Simulation summary

a test of r2SCAN+U's magnetic order (no splitting calculated) gives KCoMnF7 (space group Imma) a mean altermagnetic splitting in HSE06 of 0.000 eV.

a test of r2SCAN+U+rVV10's magnetic order (no splitting calculated) predicts that CrOBr (space group Pmmn) has a mean altermagnetic splitting in HSE06 of 0.000 eV.

a study of an altermagnet's splitting in HSE06 (with r2SCAN+U's k-mesh correction) gives ThVO3 (space group Pnma) (remark: from a coarse k-mesh) a mean altermagnetic splitting in HSE06 of 0.009 eV.

a test of r2SCAN+U+rVV10's magnetic order (no splitting calculated) gives VTcBr6 (space group P42/m) a mean altermagnetic splitting in HSE06 of 0.000 eV.